Simulation summary

In₂P₄SnZn (space group I4̄2m) (temperature: 300, mass of: Zn, mass: 40.0) was studied in Boltzmann equation in r²SCAN+rVV10, with Zn's mass set to 40, where its orientation-averaged phonon thermal conductivity at 300 K from the Boltzmann transport equation using r²SCAN and a modified mass for one element equals 38.42 W/mK, its largest principal value of the r2SCAN BTE lattice thermal conductivity tensor at 300 K with the mass of one element artificially altered equals 38.49 W/mK, its lattice thermal conductivity along the least conductive direction at 300 K (BTE, r2SCAN, one element's atomic mass modified) equals 38.38 W/mK, its r2SCAN-BTE phonon thermal conductivity anisotropy factor (highest/lowest direction) at 300 K after changing the atomic mass of one element equals 1.00, its isotopically pure average lattice thermal conductivity at 300 K (r2SCAN, BTE, one element's mass changed) equals 41.07 W/mK and its average frequency-normalised phonon broadening at 300 K from Boltzmann transport in r2SCAN with a modified mass for one element equals 0.30 %. Within Boltzmann equation in r²SCAN, with Be's mass set to 112.4, AsBe₂Ge₂P₃ (space group C2) (temperature: 300, mass of: Be, mass: 112.4) is found to have an orientation-averaged phonon thermal conductivity at 300 K from the Boltzmann transport equation using r²SCAN and a modified mass for one element of 32.67 W/mK, a largest principal value of the r2SCAN BTE lattice thermal conductivity tensor at 300 K with the mass of one element artificially altered of 34.73 W/mK, a lattice thermal conductivity along the least conductive direction at 300 K (BTE, r2SCAN, one element's atomic mass modified) of 31.12 W/mK, a r2SCAN-BTE phonon thermal conductivity anisotropy factor (highest/lowest direction) at 300 K after changing the atomic mass of one element of 1.12, an isotopically pure average lattice thermal conductivity at 300 K (r2SCAN, BTE, one element's mass changed) of 33.32 W/mK and an average frequency-normalised phonon broadening at 300 K from Boltzmann transport in r2SCAN with a modified mass for one element of 0.41 %.